Calculations on beta-cadmium uranate (at 600 K) with r²SCAN yield a phonon frequency at which cumulative κ_lat reaches 50% of the total of 62 cm^-1 and a phonon frequency at which cumulative κ_lat reaches 90% of the total of 362 cm^-1.

Calculations on RbV(HPO3)2 in Cmc21 (at 300 K) with r2SCAN+U yield a phonon frequency at which cumulative κ_lat reaches 50% of the total of 62 cm^-1 and a phonon frequency at which cumulative κ_lat reaches 90% of the total of 171 cm^-1.

Calculations on rhombohedral perovskite praseodymium aluminate (at 300 K) with r²SCAN yield a phonon frequency at which cumulative κ_lat reaches 50% of the total of 121 cm^-1 and a phonon frequency at which cumulative κ_lat reaches 90% of the total of 479 cm^-1.

With r²SCAN, we obtain for Sr3Ga2N4 in C2/c (at 300 K) a phonon frequency at which cumulative κ_lat reaches 50% of the total of 54 cm^-1 and a phonon frequency at which cumulative κ_lat reaches 90% of the total of 147 cm^-1.

Calculations on MoWS₄ in #164 (at 300 K) with r2SCAN+rVV10 yield a phonon frequency at which cumulative κ_lat reaches 50% of the total of 108 cm^-1 and a phonon frequency at which cumulative κ_lat reaches 90% of the total of 151 cm^-1.

Calculations on CuAgF₆ in #148 (at 300 K) with r²SCAN yield a phonon frequency at which cumulative κ_lat reaches 50% of the total of 60 cm^-1 and a phonon frequency at which cumulative κ_lat reaches 90% of the total of 164 cm^-1.

With r²SCAN, we obtain for 18H-silicon carbide in #156 (at 300 K) a phonon frequency at which cumulative κ_lat reaches 50% of the total of 162 cm^-1 and a phonon frequency at which cumulative κ_lat reaches 90% of the total of 346 cm^-1.

With r²SCAN, we obtain for Ag₃NaO₂ in #72 (at 300 K) a phonon frequency at which cumulative κ_lat reaches 50% of the total of 45 cm^-1 and a phonon frequency at which cumulative κ_lat reaches 90% of the total of 147 cm^-1.

With r²SCAN, we obtain for o-MgB₁₂C₂ (at 600 K) a phonon frequency at which cumulative κ_lat reaches 50% of the total of 188 cm^-1 and a phonon frequency at which cumulative κ_lat reaches 90% of the total of 544 cm^-1.

With r2SCAN+U, we obtain for MgMnGe2O6 in C2/c (at 300 K) a phonon frequency at which cumulative κ_lat reaches 50% of the total of 67 cm^-1 and a phonon frequency at which cumulative κ_lat reaches 90% of the total of 191 cm^-1.

Calculations on SnMnGeO₆ in #102 (at 600 K) with r2SCAN+U yield a phonon frequency at which cumulative κ_lat reaches 50% of the total of 94 cm^-1 and a phonon frequency at which cumulative κ_lat reaches 90% of the total of 244 cm^-1.

Calculations on Cu₃BiS₄ in #31 (at 300 K) with r²SCAN yield a phonon frequency at which cumulative κ_lat reaches 50% of the total of 36 cm^-1 and a phonon frequency at which cumulative κ_lat reaches 90% of the total of 120 cm^-1.